DFT results

Compound, System, Method, Remark, Result
dissociation step *OCCH₂CC(O)O → *CH₂CC(O)O + *CO on the (100) facet of Ir, -, optB88-vdW//rev-vdW-DF2, the same calculation in rev-vdW-DF2 missed its lab check, activation energy (E_a) relative to the adsorbed reactant state 0.73 eV
BH₂F* → BH₂* + F* on Rh(100), -, RPBE//rev-vdW-DF2, "the path may rise further; only an estimate, as no saddle converged; further bonds break past the saddle", activation energy (E_a) relative to the adsorbed reactant state 0.01 eV; transition-state energy relative to the gas-phase reactant 0.05 eV
RuCl₄* dissociation to RuCl₃* + Cl* on C₂H₅/Ru(0001) with 4.9 C₂H₅ species/nm², 1.02 nm² cell, RPBE//rev-vdW-DF2, "the layer rearranges into a higher form than its reference, and a lower one may exist; the layer has a lower arrangement that the search missed; the barrier may be too high, as the path starts above the reactants' lowest state; the search may have missed a lower arrangement of the layer", activation energy (E_a) relative to the adsorbed reactant state 0.96 eV